Compound; Symmetry; Case; Functional; Remark; Result
Cu2HgGeSeTe3; Cm; -; N12; -; V/N 27.0 Å^3/atom
Mg7In; P-6m2; -; hybrid DFT (HSE06); doubtful: the k-mesh, or the interpolation on it, may be too coarse; electronic DOS in a window of about ±0.2 eV centered on the Fermi energy 0.307 states/eV per atom
C4H9PO4S; Pc; -; r2SCAN+D4; -; ΔHf -0.50 eV atom⁻¹
WTiMo2Te8; Imm2; uniaxially strained by +1.2% along [010]; r2SCAN+rVV10; -; "electronic DOS in a window of about ±0.4 eV centered on the Fermi energy 0.410 states/eV per atom; elastic strain energy 0.258 meV/atom; axial stress under uniaxial loading (tensile positive) 0.406 GPa"
BaAu2HfSe4; I222; -; hybrid DFT (HSE06); -; theoretical Eg (direct) 2.347 eV
NiAs-type CrS; P63/mmc; on the lattice of NbS; DFT (LDA); -; net magnetic moment μ 1.28 Bohr magnetons per atom
filled skutterudite CaOs4Sb12; Im-3; -; DFT (PBEsol); -; ΔHf -0.13 eV atom⁻¹
Li4RhAg3; R-3m; -; hybrid DFT (HSE06); -; ΔHf -0.16 eV atom⁻¹
ordered K2Au2Sn0.5Ge0.5; C2; -; DFT (r2SCAN); -; V/N 28.4 Å^3/atom
Bi2Si3O9; P6_3/m; at 8 gigapascals; DFT (PBEsol); -; theoretical band-gap energy 3.45 eV
FePd8; I4/mmm; AFM, alternating (101) planes; DFT (r2SCAN); -; V/N 14.7 Å^3/atom
Ba2NbIrO6; Fm-3m; -; SevenNet-l3i5 (machine-learned potential); -; "longitudinal wave velocity of the polycrystalline aggregate 5.644 km/s; aggregate shear-wave velocity VS 2.954 km/s; Debye temperature derived from elastic moduli 409.4 K"
MoTaS2Se2; P-6m2; biaxially strained by -1.6% in the (0001) plane; r2SCAN+D3(BJ); -; V/N 19.4 Å^3/atom
Fe5Ir; Cmmm; -; WC; -; "electronic DOS in a window of about ±0.2 eV centered on the Fermi energy 0.961 states/eV per atom; spin polarization near the Fermi level 21.27 %; maximum site-projected spin moment 2.485 Bohr magnetons"
TiZr6Bi; R-3; -; r2SCAN+D3(BJ)-ATM; -; electronic DOS in a window of about ±0.4 eV centered on the Fermi energy 1.405 states/eV per atom
TaCo6Ti5; Cmmm; -; DFT (PBEsol); -; frequency of the lowest Γ-point optical mode (negative values denote imaginary frequencies) 98.21 1/cm